Calculated properties

With r2SCAN+rVV10, we obtain for the etch step (*O)2Si(OH)2 + HF(g) + H2O(g) → (*O)2SiF(OH) + H2O(g) + H2O(g) (HF replacing OH, with H2O as the proton's relay) on amorphous SiO2 with 4.1 OH per nm² (at a site where one Si atom starts bonded to O at 1.60, O at 1.63, O at 1.64, O at 1.64 Å, 1.45 nm² cell) (remark: not checked against measurements; one patch of a glass that a learned potential made; one site of one small amorphous model; the surface is metastable, as it has a lower form) a co-adsorption energy of both molecules before reaction (negative if bound) of -1.41 eV, a reaction energy (from the separated reactants to the separated products) of -0.24 eV, a reaction energy (from the separated reactants to the separated products, at the best site found) of -0.31 eV, a reaction energy (from the separated reactants to the adsorbed products, before desorption) of -1.19 eV and a desorption energy of both gaseous products of 0.95 eV.